Simulation summary

formula; symmetry; functional; result
InBiSr₂O₆; Pn3̄, no. 201; r2SCAN; "electrons per atom (filled shells, In 5p) 0.7; band centre from the valence band top (filled shells, In 5p) -2.89 eV; electrons per atom (filled shells, O 2p) 5.1; band centre from the valence band top (filled shells, O 2p) -1.53 eV"
SnGaZr₂; P2₁/m, no. 11; r2SCAN; "permittivity at 633 nm (ε1) 4.7; permittivity at 633 nm (ε2) 17"